GGA-PBEsol predicts that a (100)-oriented orthorhombic Ba₂PdO₃ surface (Immm) (5.8 Å thin film) (remark: doubtful: it includes the strain energy of another functional's geometry) has a surface energy σ of 1.4 J m⁻².

EAM (force field) predicts that a (010)-oriented orthorhombic Mg₂Cu surface (Fddd) (4.5 Å thin film) has a surface energy σ of 0.6 J m⁻².

GGA-PBE gives a (100)-oriented tetragonal LiTiO₂ surface (I4₁/amd) (8.1 Å thin film) a surface energy σ of 0.9 J m⁻².

PW91 gives a (100)-oriented orthorhombic TiPdSi₂ surface (Pmn2₁) (3.9 Å thin film) (remark: doubtful: it includes the strain energy of another functional's geometry) a surface energy σ of 1.1 J m⁻².